First-principles data

GaNiFeMn [F-43m, cubic]
functional: PBEsol+DMFT
max. long-lived d moment (PM state): 3.072 Bohr magnetons
max. instantaneous d moment: 3.338 Bohr magnetons

Mn2BaSb2 [I4/mmm, tetragonal], uniaxially strained by +3% along [100], zero transverse strain
functional: PBEsol+DMFT
remark: not the ground state
max. long-lived d moment (PM state): 3.601 Bohr magnetons
max. instantaneous d moment: 3.722 Bohr magnetons

Fe2LaC2 [Fmmm, orthorhombic]
functional: PBEsol+DMFT
max. long-lived d moment (PM state): 0.193 Bohr magnetons
max. instantaneous d moment: 1.711 Bohr magnetons
quasiparticle mass enhancement: 1.244

Hf2TaVS4Se4 [C2/m]
functional: PBEsol+DMFT
max. long-lived d moment (PM state): 1.961 Bohr magnetons
max. instantaneous d moment: 2.385 Bohr magnetons
quasiparticle mass enhancement: 3.536

NiPtIrTa [I-4m2, tetragonal]
functional: PBEsol+DMFT
max. long-lived d moment (PM state): 0.179 Bohr magnetons
max. instantaneous d moment: 1.038 Bohr magnetons
quasiparticle mass enhancement: 1.297

Ta4Ti4SeS3 [I4mm, tetragonal]
functional: PBEsol+DMFT
max. long-lived d moment (PM state): 0.092 Bohr magnetons
max. instantaneous d moment: 1.570 Bohr magnetons
quasiparticle mass enhancement: 1.085

MnPtTe4 [P2/m, monoclinic]
functional: PBEsol+DMFT
remark: not the ground state
max. long-lived d moment (PM state): 3.996 Bohr magnetons
max. instantaneous d moment: 4.133 Bohr magnetons

MnPrSi [P4/nmm, tetragonal], keeping the PrRhSi lattice
functional: PBEsol+DMFT
max. long-lived d moment (PM state): 1.651 Bohr magnetons
max. instantaneous d moment: 2.479 Bohr magnetons
quasiparticle mass enhancement: 2.725

B20 CoSi [P213]
functional: PBEsol+DMFT
max. long-lived d moment (PM state): 0.056 Bohr magnetons
max. instantaneous d moment: 1.315 Bohr magnetons
quasiparticle mass enhancement: 1.273

PtSnNbS6 [P3m1, trigonal]
functional: PBEsol+DMFT
max. long-lived d moment (PM state): 0.238 Bohr magnetons
max. instantaneous d moment: 1.683 Bohr magnetons
quasiparticle mass enhancement: 1.174

La2ZnNiO6 [R-3]
functional: PBEsol+DMFT
max. long-lived d moment (PM state): 0.000 Bohr magnetons
max. instantaneous d moment: 1.182 Bohr magnetons

Al2MoTa3C2 [P3m1, trigonal]
functional: PBEsol+DMFT
max. long-lived d moment (PM state): 0.041 Bohr magnetons
max. instantaneous d moment: 1.745 Bohr magnetons
quasiparticle mass enhancement: 1.031

NbCoGe [P63mc]
functional: PBEsol+DMFT
max. long-lived d moment (PM state): 0.063 Bohr magnetons
max. instantaneous d moment: 1.717 Bohr magnetons
quasiparticle mass enhancement: 1.255

TaPdSi [Pnma]
functional: PBEsol+DMFT
max. long-lived d moment (PM state): 0.030 Bohr magnetons
max. instantaneous d moment: 0.798 Bohr magnetons
quasiparticle mass enhancement: 1.009

Mg2NiAu4 [I4/mmm]
functional: PBEsol+DMFT
max. long-lived d moment (PM state): 0.096 Bohr magnetons
max. instantaneous d moment: 0.951 Bohr magnetons
quasiparticle mass enhancement: 1.269

PtRuCaSi2 [I-4m2, tetragonal]
functional: PBEsol+DMFT
max. long-lived d moment (PM state): 0.050 Bohr magnetons
max. instantaneous d moment: 1.391 Bohr magnetons
quasiparticle mass enhancement: 1.046

Ti2SSe3 [Pm, monoclinic]
functional: PBEsol+DMFT
max. long-lived d moment (PM state): 0.069 Bohr magnetons
max. instantaneous d moment: 1.463 Bohr magnetons
quasiparticle mass enhancement: 1.099

ZnRh2Hf [Fm-3m, cubic]
functional: PBEsol+DMFT
max. long-lived d moment (PM state): 0.020 Bohr magnetons
max. instantaneous d moment: 1.157 Bohr magnetons
quasiparticle mass enhancement: 1.041

CoTi3 [Immm, orthorhombic]
functional: PBEsol+DMFT
max. long-lived d moment (PM state): 0.204 Bohr magnetons
max. instantaneous d moment: 1.666 Bohr magnetons
quasiparticle mass enhancement: 1.267

LaIr3Rh2 [P6/mmm]
functional: PBEsol+DMFT
max. long-lived d moment (PM state): 0.112 Bohr magnetons
max. instantaneous d moment: 1.257 Bohr magnetons
quasiparticle mass enhancement: 1.086

SrFeCoP2 [I-4m2]
functional: PBEsol+DMFT
max. long-lived d moment (PM state): 0.161 Bohr magnetons
max. instantaneous d moment: 1.696 Bohr magnetons
quasiparticle mass enhancement: 1.227

WVS2Te2 [P3m1, trigonal]
functional: PBEsol+DMFT
max. long-lived d moment (PM state): 0.678 Bohr magnetons
max. instantaneous d moment: 1.933 Bohr magnetons
quasiparticle mass enhancement: 1.611

Al3CoIr2 [P4/mmm, tetragonal]
functional: PBEsol+DMFT
max. long-lived d moment (PM state): 0.256 Bohr magnetons
max. instantaneous d moment: 1.353 Bohr magnetons
quasiparticle mass enhancement: 1.441

VWP2 [Imm2]
functional: PBEsol+DMFT
max. long-lived d moment (PM state): 0.203 Bohr magnetons
max. instantaneous d moment: 1.824 Bohr magnetons
quasiparticle mass enhancement: 1.156